With DFT (PBEsol), we obtain for ordered Sr₀.₅Ca₀.₅O₂ (C2, #5) a direction-averaged hole mass mh (harmonic mean) of 1.495 mₑ, a shear modulus (VRH average) of 39.67 GPa, an aggregate Young's modulus Y (VRH) of 103.2 GPa, a VRH Poisson's ratio of 0.301 and a speed of sound (longitudinal, polycrystalline) of 5.974 km s⁻¹. Calculations on BaTiV₂O₈ (P3̄m1, #164) with DFT (PBEsol) (remark: doubtful) yield a direction-averaged hole mass mh (harmonic mean) of 2.161 mₑ. Calculations on Al₂Si₂O₇ (C2/m, #12) with DFT (PBEsol) yield a direction-averaged hole mass mh (harmonic mean) of 1.992 mₑ, a shear modulus (VRH average) of 79.60 GPa, an aggregate Young's modulus Y (VRH) of 210.9 GPa, a highest zone-center phonon frequency of the computed cell of 1222 cm-1, a VRH Poisson's ratio of 0.325 and a speed of sound (longitudinal, polycrystalline) of 9.465 km s⁻¹. With DFT (PBEsol), we obtain for TlIn4Br5 (Immm) (remark: doubtful) a direction-averaged hole mass mh (harmonic mean) of 0.257 mₑ. With OFR2, we obtain for ruthenium tetraphosphide (C222₁, #20) a direction-averaged hole mass mh (harmonic mean) of 0.398 mₑ. Calculations on Ba4CaTe5 (I4/mmm) with DFT (PBEsol) yield a direction-averaged hole mass mh (harmonic mean) of 0.373 mₑ, a shear modulus (VRH average) of 18.47 GPa, an aggregate Young's modulus Y (VRH) of 46.71 GPa, a stiffness matrix element C11 of 56.21 GPa and a stiffness matrix element C12 of 32.95 GPa. Calculations on PbCaF4 (I41/amd) with DFT-LDA yield a direction-averaged hole mass mh (harmonic mean) of 2.646 mₑ. Calculations on ordered Sn₀.₂Ge₀.₁Si₀.₇ (R3m, #160) with DFT (r2SCAN) (remark: doubtful: the gap is so narrow that the bands may be inverted) yield a direction-averaged hole mass mh (harmonic mean) of 0.169 mₑ. With mBEEF, we obtain for ScPdP (F4̄3m, #216) a direction-averaged hole mass mh (harmonic mean) of 0.216 mₑ. Calculations on Cs₂NaLi₃F₆ (C2, #5) with DFT (PBEsol) (remark: doubtful) yield a direction-averaged hole mass mh (harmonic mean) of 1.720 mₑ. Calculations on Cu₂CdSiSe₂Te₂ (Fmm2, #42) with DFT (r2SCAN) yield a direction-averaged hole mass mh (harmonic mean) of 0.276 mₑ. Calculations on Rb2LiOCl (P4/mmm) with DFT (r2SCAN) (remark: doubtful) yield a direction-averaged hole mass mh (harmonic mean) of 1.653 mₑ. With DFT-LDA, we obtain for PoGa₂Te₄ (I4/m, #87) (remark: doubtful) a direction-averaged hole mass mh (harmonic mean) of 0.393 mₑ. Calculations on BeMg₃Te₃S (Cm, #8) with v2-sregTM yield a direction-averaged hole mass mh (harmonic mean) of 0.462 mₑ. Calculations on ordered Si₀.₂₅Ge₀.₇₅N (Pm, #6) with r²SCAN+D3(BJ) yield a direction-averaged hole mass mh (harmonic mean) of 0.353 mₑ, a highest zone-center phonon frequency of the computed cell of 944.2 cm-1 and an energy relative to the composition-weighted average of SiN and GeN in their Pnnm forms of 1.559 meV per atom. Calculations on RbSrIrH₆ (F4̄3m, #216) with DFT (PBEsol) (remark: doubtful) yield a direction-averaged hole mass mh (harmonic mean) of 8.353 mₑ.